Task: estimate the r2SCAN result for an In atom (with a share of the trapped electrons; neighbours O at 2.15, 2.16, 2.27 and 2.43 Å; nearest metal Zn at 2.94 Å; 1.88 Å from the defect) at an O vacancy (charge 0; the missing O was bonded to 1 In and 2 Zn; nearest metals Zn at 1.9 Å, In at 1.9 Å, Zn at 2.3 Å, Ga at 2.8 Å and Ga at 3.0 Å) in InGaZnO4 (amorphous) (remark: not checked against measurements; a learned potential made the glass; with the core hole its sign may differ).
Answer: initial-state ΔBE(In 1s) vs. the In mean in the defect-free film 0.29 eV and initial-state chemical shift of the In 1s XPS binding energy from the same atom's defect-free value 0.18 eV

Task: estimate the r2SCAN result for an In atom (bonded to 4 O and 1 H; to 5 O without the defect; 2.32 Å from the defect) at interstitial H (charge -1; as H on metal; nearest metals In at 2.0 Å, In at 2.0 Å, In at 2.3 Å, Zn at 3.0 Å and Zn at 3.0 Å) in amorphous InGaZnO_x (In/Ga/Zn molar ratio 4/2/3) (remark: not checked against measurements; a learned potential made the glass; usually not the lowest form at this charge; includes a lasting rearrangement of the glass; without the cell's charged background, about 0.2 eV higher per unit of positive charge; with the core hole its sign may differ).
Answer: initial-state ΔBE(In 1s) vs. the In mean in the defect-free film 0.28 eV and initial-state chemical shift of the In 1s XPS binding energy from the same atom's defect-free value 0.17 eV

Task: estimate the r2SCAN result for an In atom (bonded to 5 O; to 6 O without the defect; 2.35 Å from the defect) at an O vacancy holding one H (charge +1; as H on metal; the missing O was bonded to 3 In; nearest metals In at 2.1 Å, In at 2.2 Å, In at 2.3 Å, In at 3.5 Å and In at 3.8 Å) in amorphous InGaZnO_x (In/Ga/Zn molar ratio 10/1/1) (remark: not checked against measurements; a learned potential made the glass; without the cell's charged background, about 0.2 eV higher per unit of positive charge; with the core hole its sign may differ).
Answer: initial-state ΔBE(In 1s) vs. the In mean in the defect-free film -0.19 eV and initial-state chemical shift of the In 1s XPS binding energy from the same atom's defect-free value 0.54 eV

Q: What does r2SCAN give for an In atom (bonded to 5 O; 3.75 Å from the defect) at an O vacancy holding one H (charge +1; as H on metal; the missing O was bonded to 4 In; nearest metals In at 2.2 Å, In at 2.3 Å, In at 2.4 Å, In at 2.5 Å and In at 3.7 Å) in amorphous In-Ga oxide (In:Ga = 1:1) (remark: not checked against measurements; a learned potential made the glass; without the cell's charged background, about 0.2 eV higher per unit of positive charge; with the core hole its sign may differ)?
A: The initial-state ΔBE(In 1s) vs. the In mean in the defect-free film is 0.07 eV and the initial-state chemical shift of the In 1s XPS binding energy from the same atom's defect-free value is 0.22 eV.

Q: What does r2SCAN give for an In atom (neighbours O at 2.04, 2.05, 2.13, 2.26 and 2.26 Å; nearest metal Zn at 2.77 Å) in amorphous InGaZnO_x (In/Ga/Zn molar ratio 3/1/2) (defect-free, quenched sample 4) (remark: not checked against measurements; a learned potential made the glass)?
A: The initial-state ΔBE(In 1s) vs. the In mean in the defect-free film is -0.27 eV.

Q: What does r2SCAN give for an In atom (bonded to 6 O; 2.74 Å from the defect) at interstitial H (charge -1; as a hydroxyl; nearest metals In at 2.5 Å, In at 2.6 Å, In at 2.7 Å, Zn at 2.8 Å and In at 2.8 Å) in amorphous InGaZnO_x (In/Ga/Zn molar ratio 3/1/1) (remark: not checked against measurements; a learned potential made the glass; metals trap two of the electrons, and in HSE06 such forms are almost never as stable as charge +1; includes a lasting rearrangement of the glass; without the cell's charged background, about 0.2 eV higher per unit of positive charge; with the core hole its sign may differ)?
A: The initial-state ΔBE(In 1s) vs. the In mean in the defect-free film is 0.17 eV and the initial-state chemical shift of the In 1s XPS binding energy from the same atom's defect-free value is -0.08 eV.

Q: What does r2SCAN give for an In atom (bonded to 6 O; 3.03 Å from the defect) at interstitial H (charge -1; as H on metal; nearest metals In at 1.8 Å, In at 2.1 Å, Ga at 2.9 Å, In at 3.0 Å and Ga at 3.4 Å) in amorphous InGaZnO_x (In/Ga/Zn molar ratio 2/3/1) (remark: not checked against measurements; a learned potential made the glass; usually not the lowest form at this charge; without the cell's charged background, about 0.2 eV higher per unit of positive charge; with the core hole its sign may differ)?
A: The initial-state ΔBE(In 1s) vs. the In mean in the defect-free film is -0.15 eV and the initial-state chemical shift of the In 1s XPS binding energy from the same atom's defect-free value is -0.32 eV.

Q: What does r2SCAN give for an In atom (bonded to 5 O; to 6 O without the defect; 2.38 Å from the defect) at an O vacancy (charge +2; the missing O was bonded to 4 In; nearest metals In at 2.4 Å, In at 2.6 Å, In at 2.6 Å, In at 2.7 Å and Ga at 3.8 Å) in amorphous InGaZnO_x (In/Ga/Zn molar ratio 3/2/1) (remark: not checked against measurements; a learned potential made the glass; without the cell's charged background, about 0.2 eV higher per unit of positive charge; with the core hole its sign may differ)?
A: The initial-state ΔBE(In 1s) vs. the In mean in the defect-free film is -0.10 eV and the initial-state chemical shift of the In 1s XPS binding energy from the same atom's defect-free value is -0.07 eV.